Calculations on Cs4MnCl6 (100) in P4/mnc with r2SCAN+U+rVV10 yield a surface energy of 0.19 J/m².
With r²SCAN, we obtain for Cs2Hg3Sn2 (211) in I2_13 (remark: may be polar) a surface energy of 0.29 J/m².
Calculations on Bi2Po2Te (301) in Pnma with r2SCAN+rVV10 yield a surface energy of 0.26 J/m².
Calculations on RbBC8 (010) in Pm with r2SCAN+rVV10 (remark: may be polar) yield a surface energy of 0.41 J/m².